DFT results

## W(110), with half a layer of O in threefold hollows (2×1), S atom (in C2H5S; bonded to C, and to 3 W of the surface) of reacted EtSH (split into C2H5S (on W) and H (on W)), coverage 0.88 per nm²
r2SCAN ΔSCF on r2SCAN+rVV10 geometries results
remark: its lab check passed, but had no case like this; other products may be lower
S 2p3/2 BE (vs. EF, one-point calibration to experiment): 162.48 eV